Computed values

| compound | space group | functional | total magnetic moment per atom [Bohr magnetons per atom] |
|---|---|---|---|
| Hg₇O₆Cl₂ | P1̄, triclinic | r²SCAN+rVV10 | 0.0 |
| beta-Mg₂Si | - | r²SCAN+rVV10 | 0.0 |
| MnNi2BeP | P4/nmm | r²SCAN+rVV10 | 0.0 |
| BaAgSb | P6₃/mmc, hexagonal | r2SCAN | 0.0 |
| MnFeSb | P4/nmm, tetragonal | r²SCAN+rVV10 | 0.0 |
| K₂C₂O₅ | P2₁, monoclinic | r2SCAN | 0.0 |
| TlLuS₂ | R3̄m, rhombohedral | r2SCAN | 0.0 |
| CsCl-type LaIn | Pm-3m | PBE | 0.0 |
| LiNiF₃ | R3̄, rhombohedral | r²SCAN+U | 0.0 |
| Na2Pd3Se4 | Immm | r2SCAN | 0.0 |
| RbAuF₄ | C2/m, monoclinic | r2SCAN | 0.0 |
| V₂IrSi | Ama2, orthorhombic | r2SCAN | 0.0 |
| YB₃C | P4/mbm, tetragonal | r2SCAN | 0.0 |
| AgB6S3 | R-3 | PBE | 0.0 |
| LaGaI | P-3m1 | r²SCAN+rVV10 | 0.0 |
| Ba₄Cu₃Ge₂₀ | Pm3̄n, cubic | r2SCAN | 0.0 |